Calculated properties

Crystal & Space group & Functional & Energy relative to the composition-weighted average of Cu$_{2}$CdSiTe$_{4}$ and Cu$_{2}$CdSiSe$_{4}$ in their Aem2 forms [meV atom⁻¹] \\
\hline
Cu$_{4}$Cd$_{2}$Si$_{2}$Te$_{3}$Se$_{5}$ & #8 & r2SCAN & 12.87 \\